First-principles data

GaGe<sub>2</sub>SbTe<sub>5</sub> (P3m1), P3m1-type order, 40% pairs of dissimilar atoms; PET-OMat-S (machine-learned potential) (remark: doubtful: it includes the strain energy of another functional's geometry); energy relative to the P3m1 order with 20% unlike pairs -3.668 meV/atom
Mo<sub>2</sub>S<sub>3</sub>Te (P-3m1), P3m1-type order, 5% pairs of dissimilar atoms; DFT-LDA (remark: doubtful: it includes the strain energy of another functional's geometry); energy relative to the P3m1 order with 20% unlike pairs 6.956 meV/atom
Cd<sub>2</sub>HgTe<sub>6</sub>Zn<sub>3</sub> (P3m1), P3m1-type order, 40% pairs of dissimilar atoms; Stillinger-Weber (force field); energy relative to the P3m1 order with 20% unlike pairs 0.009 meV/atom
ordered CdS₀.₂₅Se₀.₂₅Te₀.₅ (P3m1, no. 156), P3m1 order with 30% unlike pairs; LAK (remark: doubtful: it includes the strain energy of another functional's geometry); energy relative to the P3m1 order with 20% unlike pairs 1.462 meV/atom